formula	symmetry	system	theory	remark	result
Si5GeSn4	I-4m2	neutral Sn vacancy (site 2 of 2), 30-atom cell	r2SCAN meta-GGA	-	max. displacement of host atoms 2.791 angstrom
orthorhombic ordered Cd$_{0.5}$Zn$_{0.5}$S	Pmm2, orthorhombic	neutral O at an interstitial site, simulation box of 24 atoms	r2SCAN meta-GGA	-	max. displacement of host atoms 0.426 angstrom
rhombohedral ordered Hg$_{0.25}$Zn$_{0.75}$S$_{0.75}$Te$_{0.25}$	R3m, rhombohedral	neutral S vacancy defect (site 1 of 3), simulation box of 32 atoms	r2SCAN meta-GGA	-	mean outward relaxation of the nearest neighbours around the defect -0.387 angstrom; max. displacement of host atoms 2.083 angstrom
Ga3AlAs3Sb	R3m	-	DFT (PBEsol)	-	Hill shear modulus 36.73 GPa; Hill Young's modulus E$_H$ 92.53 GPa; elastic stiffness c11 118.5 GPa; elastic stiffness c12 41.03 GPa; elastic stiffness c13 32.21 GPa; elastic stiffness c33 129.2 GPa
monoclinic La$_3$Au$_2$As$_4$(010) slab	C2/m, monoclinic	t$_{film}$ = 8.4 Å	r2SCAN meta-GGA	-	surface energy σ 0.89 J m-2
Sc3Au2Ga4	C2/m	-	DFT (PBEsol)	-	lowest zone-center optical phonon frequency (negative if imaginary) 40.20 cm⁻¹
trigonal ScCuS$_2$	P3m1, trigonal	-	HSE06 hybrid DFT	-	Hill shear modulus 37.58 GPa; Hill Young's modulus E$_H$ 98.00 GPa; elastic stiffness c11 149.1 GPa; elastic stiffness c12 55.22 GPa; elastic stiffness c13 50.73 GPa; elastic stiffness c33 139.1 GPa
orthorhombic In$_3$GaAl$_3$As$_7$	Imm2, orthorhombic	neutral As vacancy defect (site 5 of 7), 28-atom cell, chemical potentials of the pure elements	PET-OMAD-S (machine-learned potential)	-	E$_f$ 2.52 eV
trigonal NiCu$_2$	P$\bar{3}$m1, trigonal	neutral B at an interstitial site, simulation box of 27 atoms	r2SCAN meta-GGA	-	max. displacement of host atoms 0.156 angstrom
Sc$_3$In$_2$Se$_6$	-	(010) film, slab thickness of about 12 Å, indexed in the ordered cell, In atoms nearest the surface replaced with Al	DFT (PBEsol)	-	WF 5.07 eV
cubic ordered Ta$_{0.5}$Nb$_{0.5}$W	Fm$\bar{3}$m, cubic	-	HSE06 hybrid DFT	-	density of electronic states g(E) within roughly 0.4 eV on either side of the Fermi level 0.670 states/eV per atom
BeZnS2	Pmc21	-	DFT (PBEsol)	doubtful	m$_e$* 0.38 m₀
tetragonal Cr$_2$Co(110) slab	I4/mmm, tetragonal	t$_{film}$ = 8.5 Å	HSE12	-	calculated band gap 0.00 eV
orthorhombic Al$_3$B$_2$N$_4$P	Imm2, orthorhombic	-	PET-OMat-S (machine-learned potential)	-	B$_0$ 195 GPa
monoclinic ordered In$_{0.5}$Al$_{0.5}$N	Cm, monoclinic	Si-for-Al substitution (site 2 of 3), 1 of 8 replaced	DFT (PBEsol)	-	energy of substitution 1.42 eV
hexagonal CaPt$_3$PdB	P6/mmm, hexagonal	-	WC	doubtful: it includes the strain energy of another functional's geometry	ΔH$_f$ -0.66 eV per atom